HSE gives Ca₃Te₂S (P3̄m1, no. 164) a calculated least direct gap of 3.23 eV, a calculated band gap with spin-orbit coupling of 1.87 eV and a calculated least direct gap with spin-orbit coupling of 2.97 eV.